Computed values

Crystal & Space group & System & Method & Remark & ⁹¹Zr quadrupole coupling constant C$_Q$ [MHz] \\
\hline
ZrHfO$_4$ & Pc, monoclinic & H interstitial defect adjacent to Hf-site Al, polar orthorhombic phase, Hf and Zr in alternate (001) planes, charge -1, spin 1/2, about C1 symmetry, nucleus: Zr with 7 O at 2.07 to 2.25 Å, 3.54 Å from the atom with the most spin & DD-PBE0 on HSE06 geometries & not checked against measurements; this charge is never the stable one & -25.6 \\